| Compound | Space group | Theory | net spin moment [μ_B/atom] |
|---|---|---|---|
| HfO(ClO$_2$)$_2$ | I2$_1$2$_1$2$_1$ | r²SCAN | 0.00 |
| CsPbF3 | R3c | HSE | 0.00 |
| K3AgCl4 | R3m | r2SCAN+rVV10 | 0.00 |
| Na2BaP2 | I4/mmm | r²SCAN | 0.00 |
| PdSn$_2$ | Cmce | r²SCAN | 0.00 |
| CsUNbO6 | P21/c | r²SCAN | 0.00 |
| RbSn$_2$Br$_5$ | I4/mcm | r2SCAN+rVV10 | 0.00 |
| Re$_3$SnAs$_6$ | Cmce | r2SCANh | 0.00 |
| ZnIn$_2$I$_4$ | P2$_1$ | r²SCAN | 0.00 |
| K3P4F3 | P2/m | r2SCAN+rVV10 | 0.00 |
| ZrNI | C2/c | r2SCAN+rVV10 | 0.00 |
| YFeNiPt3 | P-6m2 | r²SCAN | 0.67 |
| Tc$_5$Si$_3$ | I4/mcm | r²SCAN | 0.00 |
| Rb3As2Cl9 | P-3m1 | r2SCAN+rVV10 | 0.00 |
| In$_2$NbMoS$_4$ | Pmm2 | vdW-DF3-opt2 | 0.00 |
| MgReN$_3$ | Cc | r²SCAN | 0.00 |
| In2(CH3)4(B12H12) | C2/m | r2SCAN+rVV10 | 0.00 |
| KInI$_2$ | R$\bar{3}$m | r²SCAN | 0.00 |
| NaLi$_2$VO$_4$ | I$\bar{4}$2m | r2SCAN+rVV10 | 0.00 |
| Rb$_2$UTiO$_6$ | P4mm | r²SCAN | 0.00 |
| KTh$_2$P$_3$ | P$\bar{3}$m1 | r²SCAN | 0.00 |
| norbergite (Mg$_3$SiO$_4$F$_2$) | - | r²SCAN | 0.00 |
| MnMoN$_2$ | Pbcm | r²SCAN | 0.00 |
| Rb$_2$AuAs | Cmcm | r2SCAN+rVV10 | 0.00 |
| Lu$_2$Ir$_2$Be | Immm | GGA-PBEsol | 0.00 |
| PtB$_2$S$_4$ | I4/m | r²SCAN | 0.00 |
| ordered GeSe$_{0.5}$S$_{0.5}$ | Pmc2$_1$ | HSE | 0.00 |
| Ba$_3$SiO | P6$_3$/mmc | HSE | 0.00 |
| ZrSn | Fm$\bar{3}$m | r2SCAN+rVV10 | 0.00 |
| Zn$_2$(NH$_2$)F$_3$ | Cm | HSE | 0.00 |
| Ag$_3$V$_5$O$_{14}$ | P31m | r²SCAN | 0.00 |
| BaCdSb$_2$ | P4/nmm | r2SCAN+rVV10 | 0.00 |